With SOGGA, we obtain for a slab model of the (10-10) surface of CoKCl3 (about 12 Å thick (on the ordered crystal's own axes), with Rb for the outermost K) an electron work function of 4.35 eV. Calculations on the (10-10) surface of VLaN2 (space group No. 152) (11.2 Å film) with r2SCAN (remark: doubtful) yield an electron work function of 3.07 eV.